Simulation summary

1. amorphous SiO2 with 4.1 OH/nm², band of the twist of CH2 bonded to two C (mixed with the twist of CH2 bonded to C and N; the higher in wavenumber of 2 such; one mode per cell) at the reacting site after the step O-H* + SiMe3(NC4H8) → O-SiMe2(NC4H8)* + CH4, 1.5 nm² cell: rev-vdW-DF2 (remark: not checked against measurements; one small patch, and a learned potential made the glass; the product may have lower forms) infrared band strength per cell for out-of-plane polarisation 10 km/mol